{"formula": "F/Si(100), coverage 3.4 F nm⁻², adsorbed on the clean p(2×2) buckled-dimer reconstruction", "case": "A = 1.18 nm² per surface cell", "xc": "r2SCAN+rVV10", "remark": "this method missed its lab check on level shifts", "energy of the slab's highest occupied electronic state, with the vacuum level at zero [eV]": -5.91, "conduction band edge position of the slab vs. vacuum [eV]": -5.22}
{"formula": "non-crystalline SiO2 with 4.1 surface OH groups per square nanometer", "case": "inhibitor layer of butanethiol (bound by BuSH + OH* → C4H9S* + H2O), 1.45 nm² surface unit cell, packing density 0.7 molecules/nm²", "xc": "r2SCAN+rVV10", "remark": "one patch of a glass that a learned potential made; the slab has a lower form; this layer may not form", "top of the occupied states of the slab on the absolute (vacuum) energy scale [eV]": -6.72, "E_LUMO of the slab relative to E_vac [eV]": -2.07}
{"formula": "(0001)-oriented β-Si3N4 covered by OH and NH species at respective areal densities of 6.0 and 6.0 per nm²", "case": "etch step (*N)SiF3 + HF(g) → *NH + SiF4(g) (HF breaking the last Si-N back bond; once the site has reacted with 2 HF), 1.50 nm² slab model", "xc": "r2SCAN+rVV10", "remark": "one edge is a state of the slab's back; the reference surface relaxed to a lower form; the surface is metastable, as it has a lower form", "HOMO level of the slab before the etch step (E_vac = 0) [eV]": -6.73, "lowest unoccupied level of the slab relative to the vacuum level before reaction [eV]": -2.12, "highest occupied energy level of the slab relative to vacuum after the reaction step and removal of any gaseous product [eV]": -6.42, "slab LUMO energy vs. vacuum after reaction, with any gas-phase product removed [eV]": -1.78}
{"formula": "non-crystalline HfO2 with 6.7 surface OH groups per square nanometer", "case": "inhibitor layer of imidazole (bound by imidazole + OH* → C3H3N2* + H2O), 1.19 nm² surface unit cell, packing density 0.8 molecules/nm²", "xc": "r2SCAN+rVV10", "remark": "one patch of a glass that a learned potential made", "top of the occupied states of the slab on the absolute (vacuum) energy scale [eV]": -5.75, "E_LUMO of the slab relative to E_vac [eV]": -1.81}
{"formula": "(100) surface of Si0.5Ge0.5 in the 2×1 reconstruction with one H at each end of every dimer", "case": "etch step H(g) → H (on the site's neighbour Si), with none of the surface's bonds parted (the first reaction of H• near the Si-Si back bond of (*Si)2SiH2; once the site has reacted with 1 H2), at a site with one Si that starts bonded to Si at 2.35, Si at 2.36, Si at 2.39 and Ge at 2.41 Å, 1.22 nm² cell", "xc": "r2SCAN+rVV10", "remark": "its k-points omit Γ, so the gap may be too wide; one random arrangement of the alloy", "HOMO level of the slab before the etch step (E_vac = 0) [eV]": -5.07, "lowest unoccupied level of the slab relative to the vacuum level before reaction [eV]": -3.31}